| formula | symmetry | functional | result |
|---|---|---|---|
| monoclinic potassium lanthanum osmium oxide KLa₂OsO₆ | P2₁/c | r2SCAN meta-GGA | electrons per atom (filled shells, Os 5d) 5.2; band centre from the valence band top (filled shells, Os 5d) -4.18 eV; electrons per atom (filled shells, O 2p) 4.8; band centre from the valence band top (filled shells, O 2p) -3.20 eV |
| tetragonal Ti-Ni-Ga compound TiNi₉Ga₂ | P4/mmm | r2SCAN meta-GGA | electrons per atom (filled shells, Ga 4p) 2.5; band centre from the Fermi level (filled shells, Ga 4p) -4.38 eV |
| cubic holmium rhodium germanide Ho₄Rh₇Ge₆ | Im3̄m | r2SCAN meta-GGA | electrons per atom (filled shells, Ho 5d) 2.1; band centre from the Fermi level (filled shells, Ho 5d) -3.12 eV; electrons per atom (filled shells, Rh 4d) 8.3; band centre from the Fermi level (filled shells, Rh 4d) -2.71 eV; electrons per atom (filled shells, Ge 4s) 1.3; band centre from the Fermi level (filled shells, Ge 4s) -9.13 eV |
| orthorhombic barium gallium silicide Ba₃Ga₂Si₃ | Cmcm | r2SCAN meta-GGA | electrons per atom (filled shells, Ba 5p) 5.9; band centre from the Fermi level (filled shells, Ba 5p) -14.05 eV; electrons per atom (filled shells, Ga 4s) 1.2; band centre from the Fermi level (filled shells, Ga 4s) -6.96 eV; electrons per atom (filled shells, Ga 4p) 2.4; band centre from the Fermi level (filled shells, Ga 4p) -3.68 eV |
| monoclinic KTl₂BrF₂ | P2₁/m | r²SCAN+rVV10 | electrons per atom (filled shells, K 3p) 6.0; band centre from the valence band top (filled shells, K 3p) -11.75 eV; electrons per atom (filled shells, Tl 6s) 1.7; band centre from the valence band top (filled shells, Tl 6s) -3.35 eV; electrons per atom (filled shells, Tl 6p) 0.7; band centre from the valence band top (filled shells, Tl 6p) -2.65 eV |
| orthorhombic barium gold gallium germanide Ba₂Au₆GaGe | Immm | r2SCAN meta-GGA | electrons per atom (filled shells, Ba 5p) 6.0; band centre from the Fermi level (filled shells, Ba 5p) -14.30 eV; electrons per atom (filled shells, Au 5d) 9.7; band centre from the Fermi level (filled shells, Au 5d) -4.68 eV; electrons per atom (filled shells, Ga 4s) 1.3; band centre from the Fermi level (filled shells, Ga 4s) -7.59 eV |
| tetragonal V₄SiSb₂ | I4/mcm | r2SCAN meta-GGA | electrons per atom (filled shells, Sb 5p) 3.7; band centre from the Fermi level (filled shells, Sb 5p) -3.73 eV |
| trigonal barium bismuth nitride Ba₉Bi₃N₂ | P3̄m1 | r²SCAN+rVV10 | electrons per atom (filled shells, N 2p) 4.7; band centre from the Fermi level (filled shells, N 2p) -2.68 eV |
| LaCuIn2 | I4/mmm | r2SCAN meta-GGA | electrons per atom (filled shells, La 5d) 2.6; band centre from the Fermi level (filled shells, La 5d) -2.27 eV; electrons per atom (filled shells, La 4f) 0.1; band centre from the Fermi level (filled shells, La 4f) -1.60 eV; electrons per atom (filled shells, Cu 3d) 9.7; band centre from the Fermi level (filled shells, Cu 3d) -3.01 eV |
| triclinic C₁₈H₁₆B₂F₈N₄ | P1̄ | r²SCAN+rVV10 | electrons per atom (filled shells, C 2p) 2.7; band centre from the valence band top (filled shells, C 2p) -4.84 eV; electrons per atom (filled shells, H 1s) 0.7; band centre from the valence band top (filled shells, H 1s) -5.41 eV; electrons per atom (filled shells, B 2p) 0.8; band centre from the valence band top (filled shells, B 2p) -5.83 eV |
| orthorhombic ytterbium osmium boride YbOsB₂ | Pnma | r2SCAN meta-GGA | electrons per atom (filled shells, B 2p) 2.4; band centre from the Fermi level (filled shells, B 2p) -4.45 eV |
| C7H19Cl2N3OPtS | Cc | r²SCAN+rVV10 | electrons per atom (filled shells, C 2p) 3.0; band centre from the valence band top (filled shells, C 2p) -5.57 eV; electrons per atom (filled shells, O 2p) 4.8; band centre from the valence band top (filled shells, O 2p) -3.63 eV; electrons per atom (filled shells, S 3p) 2.4; band centre from the valence band top (filled shells, S 3p) -6.76 eV |
| tetragonal Pt₂Si | - | r2SCAN meta-GGA | electrons per atom (filled shells, Pt 5d) 9.0; band centre from the Fermi level (filled shells, Pt 5d) -4.43 eV; electrons per atom (filled shells, Si 3p) 2.8; band centre from the Fermi level (filled shells, Si 3p) -5.72 eV |
| Dy2(SO3)2(SO4)·2H2O | C2/c | r2SCAN meta-GGA | electrons per atom (filled shells, O 2p) 4.9; band centre from the valence band top (filled shells, O 2p) -3.44 eV |
| rhombohedral Sr-Mg-Ag-Zn compound SrMgAg₄Zn₂ | R3̄m | r2SCAN meta-GGA | electrons per atom (filled shells, Ag 4d) 9.9; band centre from the Fermi level (filled shells, Ag 4d) -5.22 eV; electrons per atom (filled shells, Zn 3d) 10; band centre from the Fermi level (filled shells, Zn 3d) -7.53 eV |
| tetragonal rhodium copper germanide Rh₂CuGe | P4/mmm | r2SCAN meta-GGA | electrons per atom (filled shells, Rh 4d) 8.5; band centre from the Fermi level (filled shells, Rh 4d) -2.78 eV; electrons per atom (filled shells, Cu 3d) 9.7; band centre from the Fermi level (filled shells, Cu 3d) -2.50 eV; electrons per atom (filled shells, Ge 4s) 1.3; band centre from the Fermi level (filled shells, Ge 4s) -10.01 eV |
| hexagonal Sc-Ni-Ga compound ScNi₂Ga₃ | P6/mmm | r2SCAN meta-GGA | electrons per atom (filled shells, Ga 4p) 2.5; band centre from the Fermi level (filled shells, Ga 4p) -4.05 eV |
| orthorhombic Hf-Ni-Pt compound HfNi₂Pt | Cmcm | r2SCAN meta-GGA | electrons per atom (filled shells, Hf 5d) 3.1; band centre from the Fermi level (filled shells, Hf 5d) -3.35 eV; electrons per atom (filled shells, Ni 3d) 8.9; band centre from the Fermi level (filled shells, Ni 3d) -1.92 eV; electrons per atom (filled shells, Pt 5d) 8.9; band centre from the Fermi level (filled shells, Pt 5d) -4.20 eV |
| rhombohedral calcium iridium silicide CaIr₃Si₇ | R3̄c | r2SCAN meta-GGA | electrons per atom (filled shells, Ir 5d) 8.1; band centre from the Fermi level (filled shells, Ir 5d) -3.61 eV; electrons per atom (filled shells, Si 3p) 2.7; band centre from the Fermi level (filled shells, Si 3p) -4.43 eV |
| trigonal actinium hafnium iridium oxide AcHfIrO₆ | P312 | r2SCAN meta-GGA | electrons per atom (filled shells, Ac 6d) 0.9; band centre from the valence band top (filled shells, Ac 6d) -3.98 eV; electrons per atom (filled shells, Ac 5f) 0.4; band centre from the valence band top (filled shells, Ac 5f) -3.37 eV; electrons per atom (filled shells, Hf 5d) 1.7; band centre from the valence band top (filled shells, Hf 5d) -4.38 eV |
| MgMn2(PO4)2F2 | P1 | r²SCAN+U | electrons per atom (filled shells, Mn 3d) 4.8; band centre from the valence band top (filled shells, Mn 3d) -3.65 eV; electrons per atom (filled shells, P 3p) 1.0; band centre from the valence band top (filled shells, P 3p) -5.82 eV; electrons per atom (filled shells, O 2p) 5.1; band centre from the valence band top (filled shells, O 2p) -3.60 eV |
| C7H6MnN4O2 | P21/c | r²SCAN+rVV10 | electrons per atom (filled shells, Mn 3d) 5.2; band centre from the valence band top (filled shells, Mn 3d) -2.13 eV; electrons per atom (filled shells, C 2p) 2.7; band centre from the valence band top (filled shells, C 2p) -5.73 eV; electrons per atom (filled shells, O 2p) 4.8; band centre from the valence band top (filled shells, O 2p) -4.62 eV |
| tetragonal strontium technetium fluoride SrTc₂F₁₁ | I4/mcm | r2SCAN meta-GGA | electrons per atom (filled shells, Tc 4d) 4.4; band centre from the valence band top (filled shells, Tc 4d) -3.98 eV; electrons per atom (filled shells, F 2p) 5.5; band centre from the valence band top (filled shells, F 2p) -4.17 eV |
| hexagonal Rh₂SbTe | P6̄m2 | r2SCAN meta-GGA | electrons per atom (filled shells, Te 5s) 1.7; band centre from the Fermi level (filled shells, Te 5s) -12.60 eV; electrons per atom (filled shells, Te 5p) 4.0; band centre from the Fermi level (filled shells, Te 5p) -4.62 eV |
| Gd2YN3 | P-3m1 | r2SCAN meta-GGA | electrons per atom (filled shells, N 2p) 4.1; band centre from the Fermi level (filled shells, N 2p) -2.05 eV |
| La6MgSn2S14 | P3 | r2SCAN meta-GGA | electrons per atom (filled shells, S 3p) 4.7; band centre from the valence band top (filled shells, S 3p) -1.90 eV |
| InGa3Se4 | P63mc | r²SCAN+rVV10 | electrons per atom (filled shells, Se 4p) 4.4; band centre from the valence band top (filled shells, Se 4p) -3.14 eV |
| monoclinic C₅H₆O₄S₃ | C2/c | r²SCAN+rVV10 | electrons per atom (filled shells, C 2p) 2.3; band centre from the valence band top (filled shells, C 2p) -6.14 eV; electrons per atom (filled shells, H 1s) 0.5; band centre from the valence band top (filled shells, H 1s) -6.99 eV; electrons per atom (filled shells, O 2p) 4.6; band centre from the valence band top (filled shells, O 2p) -5.04 eV |
| orthorhombic Pb₂OICl | Cmme | r²SCAN+rVV10 | electrons per atom (filled shells, Pb 6s) 1.9; band centre from the valence band top (filled shells, Pb 6s) -5.98 eV; electrons per atom (filled shells, Pb 6p) 1.2; band centre from the valence band top (filled shells, Pb 6p) -2.61 eV; electrons per atom (filled shells, O 2p) 4.9; band centre from the valence band top (filled shells, O 2p) -2.18 eV |
| Ba3PtGa3 | C2/m | r2SCAN meta-GGA | electrons per atom (filled shells, Ga 4p) 2.6; band centre from the Fermi level (filled shells, Ga 4p) -1.78 eV |
| orthorhombic barium manganese gallium sulfide Ba₂MnGaS₅ | Cmc2₁ | r²SCAN+rVV10 | electrons per atom (filled shells, Ga 4p) 1.7; electrons per atom (filled shells, S 3p) 5.0; band centre from the valence band top (filled shells, S 3p) -2.55 eV |
| Ti3AuO | Pm-3m | r2SCAN meta-GGA | electrons per atom (filled shells, Ti 3d) 2.9; band centre from the Fermi level (filled shells, Ti 3d) -1.93 eV; electrons per atom (filled shells, Au 5d) 9.5; band centre from the Fermi level (filled shells, Au 5d) -5.34 eV; electrons per atom (filled shells, O 2p) 4.9; band centre from the Fermi level (filled shells, O 2p) -8.09 eV |